Computed values

rhombohedral LaGaO3 by the study of doping limits (r2SCAN, against HSE06's band edges) -> n-type doping limit below the conduction band minimum 1.24 eV, EF − EV at the p-type doping limit 1.19 eV
Th2Zn17 (No. 166), (0001) slab by RPBE -> RPBE ΔE_ads(*N) -1.16 eV
In2BiAs (I-42d) by PBEsol -> modulus of elasticity in shear 20 GPa, Young's modulus 52 GPa
Pr3Cu4Sn4 (No. 71), (011) slab by r2SCAN -> specific surface energy 0.94 J m⁻²